{"compound": "reduced-density amorphous InGaZnO4 (ρ = 5.53 g cm⁻³)", "system": "O atom (bonded to 3 Ga at 1.86 to 1.89 Å), defect-free, quenched sample 6", "method": "LAK on r²SCAN geometries", "remark": "such values missed their lab check; a learned potential made the glass", "electric quadrupole coupling constant C_Q of the O-17 nucleus [MHz]": 5.11}
{"compound": "In2O3 with an amorphous structure", "system": "O atom (bonded to 4 In; 2.95 Å from the defect) at an O vacancy (charge +2; the missing O was bonded to 4 In; nearest metals In at 2.0 Å, In at 2.4 Å, In at 2.5 Å, In at 2.7 Å and In at 3.2 Å)", "method": "HSE06 on r²SCAN geometries", "remark": "such values missed their lab check; a learned potential made the glass; includes a lasting rearrangement of the glass", "electric quadrupole coupling constant C_Q of the O-17 nucleus [MHz]": -2.09}